DFT results

| compound | case | method | remark | result |
|---|---|---|---|---|
| 10-cation-layer rutile (P42/mnm) TiO2(001) slab in vacuum | p(2×2), both faces with 4 O replaced by 2 F apiece, per 84 Å² cell | one-shot HSE06 on r²SCAN+rVV10 orbitals and geometries | this method missed its lab check; the k-mesh can miss a band edge | ionisation energy (from the bulk band edge, mean of both faces) 9.32 eV |
| 6-cation-layer rutile (P42/mnm) GeO2(110) slab in vacuum | pristine surface, (2×1) cell | one-shot HSE06 on r²SCAN+rVV10 orbitals and geometries | not checked against measurements; the k-mesh can miss a band edge | ionisation energy (mean of both faces) 9.08 eV; electron affinity (mean of both faces) 5.74 eV; computed band gap (counting any surface states) 3.34 eV |
| free-standing (110) film of 10 cation layers cut from zinc blende (F-43m) ZnO | orientation referred to a 4.5 Å × 4.5 Å × 4.5 Å cell, 2×2 periodic cell, after adsorption of 3 HF per 58 Å² on each face | r²SCAN+rVV10 | the same calculation in HSE06 missed its lab check; sensitive to the arrangement of H; the k-mesh can miss a band edge | ionisation energy (from the bulk band edge, mean of both faces) 6.48 eV |
| a free-standing (110) film of 8 cation layers cut from polar orthorhombic (Pca21) HfO2 | polar axis c, with 1 × (O added as a peroxide) on each face per 36 Å² cell | HSE06 on r²SCAN+rVV10 geometries | not checked against measurements; the k-mesh can miss a band edge | ionisation energy (mean of both faces) 7.16 eV; electron affinity (mean of both faces) 2.59 eV; computed band gap (counting any surface states) 4.56 eV |
| free-standing (-101) slab of monoclinic (P21/c) Hf0.5Zr0.5O2 with 8 cation layers | alternating Hf/Zr layers, coverage of 1 NH3 per 35 Å² surface cell on each side | r²SCAN+rVV10 | the same calculation in HSE06 missed its lab check; sensitive to the arrangement of H; the k-mesh can miss a band edge | ionisation energy (from the bulk band edge, mean of both faces) 5.62 eV |
| 6-cation-layer unsupported (101) slab of anatase TiO2 (space group I41/amd) | 2×1 in-plane supercell, bare slab, 1 Sr replacing Ti plus 1 O vacancy in a 39 Å² cell, dopants in the topmost cation layer | one-shot HSE06 on r²SCAN+rVV10 orbitals and geometries | not checked against measurements; includes a lasting rearrangement of the host; the k-mesh can miss a band edge | ionisation energy (face near the dopants) 6.33 eV; ionisation energy (far face) 8.35 eV |
| a free-standing (001) film of 10 cation layers cut from α-PbO2-type (Pbcn) SnO2 | indexed on a 4.7 × 5.7 × 5.2 Å cell, bare | one-shot HSE06 on r²SCAN+rVV10 orbitals and geometries | not checked against measurements; the k-mesh can miss a band edge | ionisation energy (mean of both faces) 8.39 eV; electron affinity (mean of both faces) 6.08 eV; computed band gap (counting any surface states) 2.31 eV |
| free-standing (-111) slab of monoclinic (P21/c) ZrO2 with 6 cation layers | bare, defects per 44 Å²: 2 Lu on Zr and 1 V_O, dopant position: cation layer 2 (surface = 1) | one-shot HSE06 on r²SCAN+rVV10 orbitals and geometries | not checked against measurements; includes a move of the O vacancy to the surface; the k-mesh can miss a band edge; 4f levels left out | ionisation energy (face near the dopants) 6.88 eV; ionisation energy (far face) 7.59 eV; electron affinity (face near the dopants) 1.79 eV; electron affinity (far face) 2.50 eV; computed band gap (counting any surface states) 5.09 eV |